DFT results

When Pb2Mg2SeTe3 (space group P-4m2) is calculated with MS1, the directional harmonic mean hole mass ⟨1/mh*⟩⁻¹ is 0.634 m_e.

When Cu2 Ga5 Ti1 (space group I4/mmm) ((001) in-plane biaxial strain of -0.5%) is calculated with PET-OMAD-S (machine-learned potential), the volume is 14.1 Å³/atom.

When SrIrCo (space group Imma) is calculated with GGA-PBEsol, the density of states within about 0.2 eV of the Fermi energy is 1.312 states/eV per atom, the spin polarisation of the electronic states near the Fermi level is -56.20 %, the VRH shear modulus G is 35.19 GPa, the Hill-averaged Young's modulus is 96.06 GPa, the maximum atom-resolved spin moment is 1.371 μ_B and the Poisson's ratio (Voigt–Reuss–Hill average) is 0.365.

When Ca1 O6 Sn2 Sr1 (space group Pmn2₁) is calculated with rigid-ion Morse (force field), the volume is 12.9 Å³/atom.

We ran r²SCAN on Ga4 Zr3 (space group Immm) and found that its E_form is -0.67 eV/atom.

When Ge2 Ti1 V2 (space group P4/mbm) is calculated with TM (remark: doubtful: it includes the strain energy of another functional's geometry), the E_form is -0.53 eV/atom.

When Ag2GeSSe2 (space group Cmc21) (+2.4% biaxial strain in the (001) plane, other dimensions held) is calculated with HSE06, the calculated band gap is 1.17 eV.

We ran HSE06+D3 on beta-indium monoselenide (+2% [0001] uniaxial strain) and found that its volume is 30.8 Å³/atom.

We ran GFN1-xTB (tight binding) on S2 Se4 Ti2 W1 (space group P3m1) ((0001) in-plane biaxial strain of -1%) (remark: doubtful: it relaxed to a cell whose proportions differ from the given one's by over 8%) and found that its volume is 18.2 Å³/atom.

We ran GGA-PBEsol on As1 Bi6 P1 Sc8 (space group Immm) (+1% equibiaxial strain in (100), other strain components zero) and found that its density of states within about 0.4 eV of the Fermi energy is 0.299 states/eV per atom, its E_strain is 2.373 meV per atom and its mean in-plane stress (negative in compression) is 1.586 GPa.

When CH₃F₂NOS (space group P1̄) ((100) in-plane biaxial strain of -1%) is calculated with HSE06+D3, the calculated band gap is 6.97 eV.

We ran CHGNet 0.3.0 (machine-learned potential) on Cu2NiSn (space group P4/mmm) (-4.5% uniaxial strain along [110]) and found that its E_strain is 13.98 meV per atom and its uniaxial normal stress (compression negative) is -8.003 GPa.